Task: estimate the r2SCAN result for Sr2Mg3S5 (space group C2/m).
Answer: formation energy -1.94 eV per atom